DFT results

Formula; Space group; Functional; Total magnetic moment per atom [Bohr magnetons per atom]
(NH4)2OsBr6; I4/mmm; r2SCAN+rVV10; 0.0
triclinic Cs2RbNp2O7; P-1; r2SCAN+U; 0.0
hexagonal Zr2Fe12P7; P-6; DFT (r2SCAN); 0.0
monoclinic NaLiZn2F8; C2/m; DFT (r2SCAN); 0.0
tetragonal La12In3Bi; P4/mmm; DFT (r2SCAN); 0.2
trigonal Rb3TlCr2Br9; P-3m1; r2SCAN+U+rVV10; 0.0
trigonal Ca2VO3; P-3m1; r2SCAN+U; 0.0
CeNiV2O8; P-3m1; r2SCAN+U; 0.2
trigonal Rb3KOs2O8; P-3m1; DFT (r2SCAN); 0.0
monoclinic CuSc2B4O10; P21/c; DFT (r2SCAN); 0.0
monoclinic Y6Ag2S; P21/c; DFT (r2SCAN); 0.2
rhombohedral Co3Zn2Ge2; R-3m; DFT (r2SCAN); 0.0